Within HSE06, rhombohedral Y6WO12 [No. 148] (+2.4% uniaxial strain along [0001]) is found to have a calculated minimum vertical band gap of 4.799 eV, a strain energy Es of 4.876 meV per atom and a uniaxial tensile stress (negative in compression) of 4.683 GPa.
rhombohedral Ba2PtSe [No. 166] was studied in HSE12s, where its calculated minimum vertical band gap equals 2.063 eV.